In₈PAs₇ (space group R3) / PBE / computed band gap 0.00 eV